{"compound": "SnSb2Te4", "system": "sheet", "method": "HSE06", "remark": "doubtful: the step to a band edge, which was taken from another method's bands, may not hold here", "theoretical band gap [eV]": 0.76}
{"compound": "Ca2SnPI3", "space_group": "P4/mmm", "method": "rev-vdW-DF2", "volume [Å³ per atom]": 33.5}